Calculated properties

WMoTe4 (P-3m1) (under biaxial strain of -1.6% in the (0001) plane) was studied in GGA-PBEsol, where its harmonic mean of the directional hole effective masses equals 0.577 m_0.

Hg5ZnS5Se (P2) was studied in GGA-PBEsol, where its density equals 7.276 g/cc, its mean nearest-neighbour distance equals 2.466 Å, its cell length a equals 5.823 Å, its cell length b equals 5.839 Å, its unit cell dimension c equals 9.247 Å and its lattice angle β of the conventional cell equals 108.3 °.

CuZn2O3 (C2) was studied in GGA-PBE (remark: doubtful), where its ΔEf equals -1.09 eV atom⁻¹.

Within GW (G₀W₀@PBE), Ga2AlAs3 (P3m1) (under biaxial strain of +2.4% in the (0001) plane) is found to have a calculated Eg of 0.68 eV.

hcp magnesium metal (+3% (10-10) biaxial strain, out-of-plane dimension fixed) was studied in PET-OMAD-S (machine-learned potential), where its E(ε) − E(0) equals 9.687 meV atom⁻¹ and its average of the two in-plane principal stresses (tension taken as positive) equals 2.158 GPa.

KTlI2 (P-3m1) was studied in GGA-PBE, where its lowest zone-center optical phonon frequency (negative if imaginary) equals 30.06 cm⁻¹, its mean electronic dielectric constant ε∞ equals 3.807 and its direction-averaged n(0) equals 1.951.

Al3PAs2 (Cm) was studied in GGA-PBEsol (remark: doubtful), where its average electron effective mass equals 0.31 m_0.

Within HSE06@PBE, GaAlN2 (F-43m) is found to have a calculated Eg of 4.07 eV.